Computed values

At the r2SCAN+rVV10 with HSE06 band edges level, W_V in orthorhombic AgVO3·H2O [No. 62] (remark: further charges may be stable) shows a donor ionization energy (+/0) of 0.89 eV. According to r2SCAN with HSE06 band edges, F_O in Aurivillius-phase SrBi2Nb2O9 [No. 36] (on the 4a site, fractional coordinates 0, 0.3, 0.46) (remark: further charges may be stable) has a donor ionization energy (+/0) of 0.20 eV. According to r2SCAN+rVV10 with HSE06 band edges, Nb on Sn's site in 4H-SnS2 [P63mc] has a (0/−) charge transition level below the CBM of 0.26 eV. According to r2SCAN with HSE06 band edges, H_i in brownmillerite Ba2In2O5 has a (+/−) charge transition level below the CBM of 0.15 eV. According to r2SCAN with HSE06 band edges, C_O in trigonal Mg3Nb6O11 [No. 164] (Wyckoff 3f, x = 0.5, y = 0, z = 0.5) (remark: further charges may be stable) has a (−/2−) charge transition level below the CBM of 0.13 eV. According to r2SCAN with HSE06 band edges, F_O in β-BiNbO4 (crystallographic site 2i, (x, y, z) = (0.46, 0.17, 0.86)) (remark: further charges may be stable) has a donor ionization energy (+/0) of 0.43 eV. At the r2SCAN with HSE06 band edges level, V_O in ilmenite-type LiNbO3 [No. 148] (remark: further charges may be stable) shows a (2+/+) charge transition level below the CBM of 1.42 eV and a donor ionization energy (+/0) of 1.34 eV. According to r2SCAN with HSE06 band edges, F_O in rhombohedral Ca2LaNbO6 [No. 146] (9b position, fractional coordinates 0.07, 0.67, 0.28) (remark: further charges may be stable) has a donor ionization energy (+/0) of 0.89 eV. At the r2SCAN with HSE06 band edges level, C_O in orthorhombic Ba4Ti3O10 [No. 42] (8d site (0.24, 0, 0.27)) (remark: further charges may be stable) shows a (4+/0) charge transition level below the CBM of 1.20 eV. According to r2SCAN with HSE06 band edges, Cl on O's site in Zn4B6O13 [I-43m] (site 2a at 0 0 0) (remark: further charges may be stable) has a (+/−) charge transition level below the CBM of 0.42 eV. According to r2SCAN with HSE06 band edges, Mn_W in trigonal TmAcWO6 [No. 149] (remark: 4f levels left out) has a (2−/3−) charge transition level below the CBM of 0.39 eV. According to r2SCAN with HSE06 band edges, Ta_Zr in HfZrO4 [No. 65] (remark: further charges may be stable) has a donor ionization energy (+/0) of 0.78 eV.